- Cs$_3$TeO$_4$F (P-43m): r2SCAN+rVV10 electron effective mass 0.73 m_0
- Ba5Gd8Co4O21 (I4/m): r2SCAN+U electron effective mass 2.70 m_0
- C7H11NO4 (P21): r2SCAN+rVV10 electron effective mass 6.10 m_0
- C$_4$H$_8$Br$_2$O$_2$Zn (P2$_1$/c): r2SCAN+rVV10 electron effective mass 1.20 m_0